First-principles data

triclinic NaGdCd10O8S4 (space group P1, No. 1) was studied in DFT-r2SCAN, where its density equals 6.35 g/cm^3, its decomposition energy (negative if stable) equals 136 meV atom⁻¹ and its cohesive energy equals 3.35 eV/atom.

monoclinic Na3CaBiO5 (space group C2/m, No. 12) was studied in r²SCAN+rVV10, where its density equals 5.16 g/cm^3, its decomposition energy (negative if stable) equals 7 meV atom⁻¹ and its cohesive energy equals 4.16 eV/atom.

Within DFT-r2SCAN, AlTaO4 (space group I41md) is found to have a formation energy of -3.2 eV/atom.

Within DFT-r2SCAN, orthorhombic MgSn2O5 (space group Cmcm, No. 63) is found to have a formation energy of -2.1 eV/atom.

Within r²SCAN+U, the (10-12) surface plane of hexagonal CuIrO2 (space group P63/mmc, No. 194) (remark: may be polar) is found to have a specific surface energy of 1.4 J m-2.

monoclinic tin sesquiselenide (Sn2Se3) (space group C2/m, No. 12) was studied in r²SCAN+rVV10, where its Wulff-averaged surface energy equals 0.27 J m-2, its fractional area of the dominant set of symmetry-equivalent faces on the Wulff polyhedron equals 34 %, its particle flatness (Wulff model) equals 1.07, its elongation of the Wulff shape equals 1.42, its Wulff shape sphericity Ψ equals 0.86 and its nanoparticle formation energy (size 5 nm) equals -0.346 eV/atom.

The (0 0 1) surface plane of monoclinic Ca4GeI4 (space group C2/m, No. 12) (slab: large) was studied in the study of adsorption in HSE06+D4 (starting from r²SCAN+rVV10's structures), where its HSE06-D4 adsorption energy of CO equals -0.42 eV.

trigonal Zr5InB8Bi (space group P3m1, No. 156) was studied in r²SCAN+rVV10, where its formation energy equals -0.9 eV/atom.

Within derived from HSE06, and from the study of a defect (r²SCAN+rVV10, against HSE06's band edges, with one trapped carrier's self-interaction removed), Zn-site Li (Li(Zn)) in monoclinic K3NaZn12O14 (space group Pm, No. 6) is found to have an energy separation between the dopant's acceptor level and the closer band edge of 1.16 eV.

Within DFT-r2SCAN, monoclinic tin(II) phosphite (SnHPO3) (space group C2/m, No. 12) is found to have a rigidity modulus of 8 GPa and a Young's modulus of 19 GPa.

triclinic NaZn7Ge8As15Se (space group P1, No. 1) was studied in DFT-r2SCAN, where its rigidity modulus equals 36 GPa and its Young's modulus equals 91 GPa.

Within DFT-r2SCAN, cubic Mg6AlO8 (space group Fm-3m, No. 225) is found to have a rigidity modulus of 89 GPa and a Young's modulus of 224 GPa.

Within r²SCAN, harmonic, TlScO2 (space group R-3m) is found to have a lowest zone-center optical phonon frequency from r2SCAN (imaginary modes shown as negative) of 20 cm-1, a highest optical phonon frequency at the Gamma point calculated with r2SCAN without LO/TO splitting of 516 cm-1, a minimum r2SCAN phonon frequency at cell-doubling zone-boundary points (negative if imaginary) of -52 cm-1, a most negative vibrational frequency with the r2SCAN meta-GGA (0 if all frequencies are real) of -52 cm-1 and a r²SCAN maximum phonon frequency ω_max of 580 cm-1.

Within DFT-r2SCAN, TiTa2Au2C2 (space group R-3m) is found to have a total magnetic moment per atom of 0.0 μB/atom.

RbCa2Mo2O8(OH)·H2O (space group P1) was studied in DFT-HSE06, where its theoretical bandgap equals 5.2 eV.

Within DFT-r2SCAN, monoclinic K3NaRu2O8 (space group C2/c, No. 15) is found to have a total magnetic moment per atom of 0.0 μB/atom.

Within DFT-HSE06, rhombohedral MgZn6O7 (space group R3, No. 146) is found to have a formation energy of -1.7 eV/atom.

triclinic ScSiTe3 (space group P-1, No. 2) was studied in r²SCAN+rVV10, where its rigidity modulus equals 16 GPa and its Young's modulus equals 38 GPa.

The (10-11) surface plane of rhombohedral InPaO3 (space group R3m, No. 160) was studied in r²SCAN+rVV10 (remark: may be polar), where its specific surface energy equals 1.0 J m-2.

The (0 3 -2) surface plane of triclinic ZnGa5TiN7 (space group P1, No. 1) was studied in DFT-r2SCAN (remark: may be polar), where its specific surface energy equals 2.0 J m-2.

rhombohedral Sr5O4 (space group R-3m, No. 166) was studied in r²SCAN+rVV10, where its surface energy for the energetically favored orientation and termination equals 0.71 J m-2 and its work function Φ for the most stable facet and termination equals 3.69 eV.

Within DFT-r2SCAN, tetragonal Rh2CuAuZn2Ge (space group I4mm, No. 107) is found to have a total magnetic moment per atom of 0.0 μB/atom.

Within HSEsol, monoclinic BeSi4O9 (space group C2, No. 5) is found to have a theoretical Eg (direct) of 7.40 eV, a density of 2.68 g/cm^3 and a decomposition energy (negative if stable) of 23 meV atom⁻¹.

Within DFT-r2SCAN, orthorhombic Y2PdSn6 (space group Cmmm, No. 65) is found to have a theoretical bandgap of 0.0 eV.

monoclinic PdPtGaAl (space group P21, No. 4) was studied in DFT-r2SCAN, where its volume equals 15 A^3/atom.

cubic MgIr8Ga7 (space group Pm-3m, No. 221) was studied in DFT-r2SCAN, where its volume equals 14 A^3/atom.

MgHg2CdTe4 (space group I-42m) was studied in r²SCAN+rVV10, where its theoretical bandgap equals 0.7 eV.

Within r²SCANh, triclinic RaCa7W7MoO32 (space group P1, No. 1) is found to have a formation energy of -2.8 eV/atom.

Within DFT-r2SCAN, monoclinic CrMnFeAl3Si3 (space group C2/m, No. 12) is found to have a density of 5.02 g/cm^3, a decomposition energy (negative if stable) of 17 meV atom⁻¹ and a cohesive energy of 4.28 eV/atom.

Within DFT-r2SCAN, SnP (space group I4mm) is found to have a theoretical bandgap of 0.0 eV.

Within DFT-HSE06, monoclinic NiW4S8 (space group P21/m, No. 11) is found to have a theoretical bandgap of 0.9 eV.

Within DFT-r2SCAN, trigonal MgFeIr3Be (space group P3m1, No. 156) is found to have a formation energy of -0.3 eV/atom.